## a-InGaZnO₄ obtained at a quenching rate of 270 K ps⁻¹, Ga atom (bonded to 4 O; 3.34 Å from the defect) at an O vacancy (charge +2; the missing O was bonded to 1 In, 1 Ga and 2 Zn; nearest metals In at 2.4 Å, Zn at 2.4 Å, Ga at 2.6 Å, Zn at 3.0 Å and Zn at 3.2 Å)
DFT-r2SCAN results
remark: not checked against measurements; a learned potential made the glass; without the cell's charged background, about 0.2 eV higher per unit of positive charge; with the core hole its sign may differ
initial-state Ga 1s core-level shift (CLS) from the mean Ga binding energy in the defect-free film: -0.08 eV
initial-state ΔBE(Ga 1s) vs. the same atom without the defect: 0.12 eV